DFT results

crystal	system	theory	remark	initial-state contribution to the mean oxygen 1s binding-energy shift from the same atoms in the absence of the defect [eV]
amorphous InGaZnO4 with a low mass density of 4.75 g cm⁻³	12 non-hydroxyl O atoms (those within 4 Å of the defect) at interstitial H (charge -1; as a hydroxyl; nearest metals Ga at 2.5 Å, Zn at 2.7 Å, In at 2.8 Å, In at 3.1 Å and In at 3.1 Å)	r²SCAN	not checked against measurements; a learned potential made the glass; metals trap two of the electrons, and in HSE06 such forms are almost never as stable as charge +1; includes a lasting rearrangement of the glass; without the cell's charged background, about 0.2 eV higher per unit of positive charge	0.10
amorphous In-Zn-O with In:Zn = 1:5	11 O atoms (those within 4 Å of the defect) at interstitial H (charge -1; as H on metal; nearest metals Zn at 1.6 Å, Zn at 1.7 Å, Zn at 2.7 Å, Zn at 2.8 Å and In at 2.8 Å)	r²SCAN	not checked against measurements; a learned potential made the glass; usually not the lowest form at this charge; without the cell's charged background, about 0.2 eV higher per unit of positive charge	-0.23